Computed values

## VInB2O6 in R-3
SCAN results
net magnetic moment: 0.20 μB per atom

## Ti3NbCo8 in P-4m2, V_Ti⁰ (next to 12 Co, 2 Nb and 2 Ti), 24-atom cell, from the pure elements
DFT (PBEsol) results
formation energy: 2.98 eV

## (10-10)-oriented palladium(II) selenide surface in P63/mmc, 6.6 Å film
PW91 results
remark: doubtful: it includes the strain energy of another functional's geometry
surface energy: 0.43 J/m²

## cubic SrF2 in Fm-3m, (111) surface, 16.6 Å film
DFT (PBEsol) results
ionization potential: 7.75 eV
experiment: SrF2 (Fm-3m): ionisation energy = 10.96 eV (printed as work function, counted from valence band top)

## Si2CGe in P-4m2, (100) surface, 8.7 Å film
DFT (PBEsol) results
surface energy: 0.94 J/m²

## Hg in P63/mmc, (11-20) surface, 16.2 Å film
PET-OMat-S (machine-learned potential) results
surface energy: 0.06 J/m²

## (111)-oriented diruthenium phosphide surface in Fm-3m, 15.8 Å film
DFT (r2SCAN) results
density of states within about 0.2 eV of the Fermi level: 1.167 states/eV per atom

## Hf3TiN4 in Pm-3m
DFT (PBEsol) results
density of states within about 0.4 eV of the Fermi level: 0.354 states/eV per atom

## aluminum arsenide, Al_As⁰, 32-atom cell
MS2 results
net spin moment of the cell: 2 μB
largest spin moment on one atom: 0.158 μB

## post-perovskite sodium magnesium fluoride
DFT (PBEsol) results
lattice constant a: 2.998 Å
lattice constant b: 10.04 Å
lattice constant c: 7.343 Å
density: 3.135 g/cm³
mean distance to the nearest neighbour: 2.049 Å
mean distance from Na to its 8 nearest neighbours: 2.427 Å
experiment: NaMgF3 (neighborite, Pnma): density = 3.058 g/cm³ (X-ray density)

## (110)-oriented CsCl-type LaHg surface, 5.5 Å film
DFT (PBEsol) results
surface energy: 1.15 J/m²

## beta-gallium selenide in P63/mmc, free-standing 2D crystal, 3 layers
HSE06@PBE results
electron affinity: 3.58 eV
experiment: GaSe (phase not stated): electron affinity = 3.35 eV

## HfTiO4 in P21, (100) surface, 14.8 Å film
hybrid DFT (HSE06) results
calculated smallest direct gap: 3.817 eV

## Ta2NbC3 in P-3m1
PET-MAD-S 1.6 (machine-learned potential) results
lowest optical phonon at the zone centre (negative if imaginary): 83.35 cm⁻¹

## B6PN5 in P31m
DFT (PBEsol) results
lattice constant a: 4.614 Å
lattice constant c: 4.411 Å

## Zr2CN in R-3m, (11-20) surface, 9.8 Å film
DFT (PBEsol) results
surface energy: 3.25 J/m²

## Re3Ni in P63/mmc
optB88-vdW results
density of states within about 0.2 eV of the Fermi level: 0.426 states/eV per atom

## BaSrHfZrO6 in I-4
HSE06@PBE results
calculated smallest direct gap: 5.474 eV

## niobium monoxide in Pm-3m, V_Nb⁰, 24-atom cell, Nb-rich
DFT (LDA) results
remark: doubtful: it includes the strain energy of another functional's geometry
formation energy: 2.36 eV

## ScNbCo2Sb2 in R3m, Hf_Sc, 1 in 4
MACE-MPA-0 (machine-learned potential) results
substitution energy: 0.41 eV

## γ′-TiCo3
DFT (PBE) results
density of states within about 0.2 eV of the Fermi level: 1.270 states/eV per atom
mean Fermi velocity: 2.352 10⁵ m/s
spin polarisation near the Fermi level: -45.25 %
largest spin moment on one atom: 0.976 μB

## WVS4 in Amm2, under -3% of biaxial strain in the (10-10) plane
PBE+D3(BJ) results
density of states within about 0.4 eV of the Fermi level: 0.330 states/eV per atom
spin polarisation near the Fermi level: -15.72 %
largest spin moment on one atom: 0.472 μB

## (100)-oriented β-tin surface in I41/amd, 14.8 Å film
DFT (PBE) results
work function: 4.12 eV
experiment: work function = 4.4 eV ((100) face)

## (110)-oriented CoAgCu surface in I4mm, 5.5 Å film
DFT (LDA) results
work function: 4.92 eV